First-principles data

1. Cl4Ge2ILi (C2, no. 5): rev-vdW-DF2 theoretical density 3.34 g/cm3
2. FeO6SbZr (P312, no. 149): r²SCAN+U theoretical density 5.82 g/cm3, formation energy with respect to competing phases 53 meV/atom
3. Cl6CrCs2Li (P-3m1, no. 164): r²SCAN+rVV10 theoretical density 3.41 g/cm3, formation energy with respect to competing phases -28 meV/atom, cohesive energy of the solid 3.57 eV atom⁻¹
4. Ca2Ni3F12 (R-3): r²SCAN+U theoretical density 3.66 g/cm3, formation energy with respect to competing phases 24 meV/atom
5. Ba2O6OsSc (R-3m, no. 166): DFT-r2SCAN theoretical density 7.37 g/cm3, formation energy with respect to competing phases 38 meV/atom, cohesive energy of the solid 6.08 eV atom⁻¹
6. Br6RbTeTl (F-43m, no. 216): r²SCAN+rVV10 theoretical density 4.98 g/cm3, formation energy with respect to competing phases 9 meV/atom, cohesive energy of the solid 2.55 eV atom⁻¹
7. Ag2F6Xe (Cmce, no. 64): DFT-r2SCAN theoretical density 5.15 g/cm3, formation energy with respect to competing phases 18 meV/atom, cohesive energy of the solid 2.29 eV atom⁻¹
8. AlZr3S6 (P321): r²SCAN+rVV10 theoretical density 3.91 g/cm3, formation energy with respect to competing phases 170 meV/atom, cohesive energy of the solid 5.58 eV atom⁻¹, Fermi-level density of states 0.11 per eV per atom